Calculated properties

Task: estimate the hybrid DFT (HSE06) result for Cs2TeSeS (#9).
Answer: calculated E<sub>g</sub>^dir 1.83 eV